DFT results

Formula  Space group  Case  Method  Remark  Result
Ba2Mg6Ga3  P31m  neutral Ga vacancy, 33-atom cell  LDA  -  electronic density of states near the Fermi level (within about 0.4 eV) 0.640 states/eV per atom
Ti2V8GeSi5  P1  neutral Ti-on-V antisite (site 4 of 4), 32-atom cell  PBEsol  doubtful: it relaxed to a cell whose proportions differ from the given one's by over 8%  electronic density of states near the Fermi level (within about 0.4 eV) 0.806 states/eV per atom
Cu5In  Cmmm  -  HSE06  -  theoretical band-gap energy 0.00 eV
CsRbAuP  Ama2  -  HSE06  -  G<sub>VRH</sub> 5.46 GPa; VRH Young's modulus 14.90 GPa; ν<sub>H</sub> 0.364; polycrystalline P-wave velocity 2.160 km/s; transverse elastic wave velocity in the polycrystal 1.000 km/s; θ<sub>D</sub>^el 103.6 K
Zr<sub>4</sub>Pd<sub>4</sub>Cu<sub>4</sub>Ga<sub>2</sub>AlIn  I-42m  -  BEEF-vdW  doubtful: it includes the strain energy of another functional's geometry  formation energy from the elements -0.50 eV atom⁻¹
Au<sub>2</sub>GaTe<sub>3</sub>  Cc  -  PBEsol  -  atomic volume 29.4 Å^3/atom
ScTiCu<sub>4</sub>Al<sub>2</sub> (110) surface  I4<sub>1</sub>/amd  4.3 Å film  HSE06  -  theoretical band-gap energy 0.00 eV
SrAg<sub>2</sub>Te<sub>2</sub> (10-11) surface  P-3m1  7.1 Å film  r2SCAN  -  ionisation energy 4.68 eV
Ruddlesden-Popper Ba<sub>2</sub>ZrO<sub>4</sub> (100) surface  -  8.3 Å film  WC  doubtful: it includes the strain energy of another functional's geometry  surface formation energy 0.96 J/m^2
vacancy-ordered double perovskite Rb<sub>2</sub>HfCl<sub>6</sub>  -  Te substitutional on Hf (TeHf), 1 in 4  MACE-MPA-0 (machine-learned potential)  -  substitution energy 6.37 eV
EuFCl (100) surface  P4/nmm  4.0 Å film  PBEsol  -  maximum spin magnetic moment on a single atom 6.757 μB
Sc<sub>4</sub>Rh<sub>2</sub>CuZn (10-10) surface  R-3m  6.6 Å film  PBEsol  -  electronic density of states near the Fermi level (within about 0.2 eV) 0.799 states/eV per atom
Cu<sub>2</sub>ZnO<sub>4</sub>  R3m  neutral missing O atom (VO) (site 2 of 4), 28-atom cell, from the pure elements  MACE-MPA-0 (machine-learned potential)  -  formation energy E<sub>f</sub> 0.46 eV
Mg2TaPt3  P4/mmm  Cd substituting for Mg, 1 in 8  PBEsol  -  substitution energy 0.86 eV
HfTaPt2Si2  Pmn21  -  AM05  doubtful: it includes the strain energy of another functional's geometry  mixing energy relative to HfPtSi and TaPtSi in the Pnma structure 4.967 meV atom⁻¹
9R-BaRuO<sub>3</sub>  R-3m  -  rev-vdW-DF2  -  electronic density of states near the Fermi level (within about 0.4 eV) 0.600 states/eV per atom
HfTi<sub>2</sub>Te<sub>6</sub>  -  Al substitutional on Ti (AlTi) in a sheet, 1 in 8  r2SCAN  -  a 6.726 Å; out-of-plane distance between the outermost atoms 3.428 Å; average distance from the dopant site to its 6 nearest neighbors 2.810 Å; change in the in-plane area per atom 0.394 %
CdAl4Sb2As2Se  Pm  -  PBEsol  -  ρ 4.366 g cm⁻³; mean NN distance 2.519 Å; a 7.272 Å; b lattice parameter 4.212 Å; lattice parameter c 17.37 Å; lattice parameter β (conventional cell) 97.98 °
VSn2S6  R-3  sheet, 2 layers  rVV10  doubtful: the cells may differ in a second way, such as a distortion that only some of them made, so their differences needn't come from the stated change  cleaving energy 0.26 J/m^2
Pt<sub>12</sub>Si<sub>3</sub>Ge  P-42m  -  PBEsol  -  atomic volume 14.6 Å^3/atom
SrCa5Mg4  P4/mmm  Na substituting for Ca (site 2 of 3), 1 in 20  PET-MAD-S 1.6 (machine-learned potential)  -  substitution energy 0.37 eV
Ca<sub>2</sub>PtO<sub>4</sub>  Pbam  neutral missing O atom (VO) (next to 4 Ca and 1 Pt), 28-atom cell, from the pure elements  SevenNet-l3i5 (machine-learned potential)  -  formation energy E<sub>f</sub> 3.31 eV
LaZr<sub>2</sub>CrN<sub>4</sub>  P2<sub>1</sub>/m  P substitutional on N (PN) (next to 1 Cr), 1 in 16  r2SCAN  -  substitution energy 1.62 eV
Pt<sub>7</sub>Ag<sub>5</sub>  Pmm2  Au substitutional on Pt (AuPt) (site 1 of 5), 1 in 21  r2SCAN+SOC  doubtful: it includes the strain energy of another functional's geometry  substitution energy -0.07 eV